First-principles data

| Crystal | Space group | Case | Theory | Result |
|---|---|---|---|---|
| GaAl2P3 | Imm2 | (010) surface, 5.8 Å film | PBE0@PBE | ionization energy 6.36 eV |
| In2GaAlSb4 | P3m1 | - | PBEsol | lowest optical phonon at the zone centre (negative if imaginary) 27.63 cm⁻¹ |